TiTaPd6 (space group P63/mmc), (20-21) surface by r2SCAN -> specific surface energy 1.96 J/m²